| Compound | Space group | Case | Functional | Remark | D(E) averaged from about 0.4 eV below to about 0.4 eV above E<sub>F</sub> [states/eV per atom] |
|---|---|---|---|---|---|
| tetragonal Ba<sub>2</sub>FeO<sub>5</sub> | I4mm | spins parallel | SCAN+rVV10 | doubtful: the average over energy may be far from the value at the Fermi level itself, and can even change the other way | 0.529 |
| monoclinic Ni<sub>4</sub>Mo<sub>3</sub>WS<sub>16</sub> | C2 | - | vdW-DF-cx | - | 0.603 |